Simulation summary

| formula | space group | case | method | remark | log10 of the solubility in Ar atoms per host atom (100 °C) | log10 of the solubility in Ar atoms per host atom (400 °C) | log10 of the solubility in Ar atoms per host atom (800 °C) |
|---|---|---|---|---|---|---|---|
| Ni2Si (dinickel silicide) | Pnma, #62 | Ar interstitial defect, Ar kicks one Si atom off its site and occupies it, Ar pressure of 1 bar, assuming no compound formation | RPBE on rescaled r2SCAN geometries | not checked against measurements; the whole cell distorts with the interstitial, so it may depend much on the cell's size; the small cell strains the interstitial, raising its energy | -150.4 | -86.4 | -56.6 |